Computed values

orthorhombic ordered Hf0.5Zr1.5N2O in Amm2; TPSSh (remark: doubtful: it includes the strain energy of another functional's geometry); energy of mixing from Zr2N2O and Hf2N2O in the I4/mmm structure: 0.966 meV/atom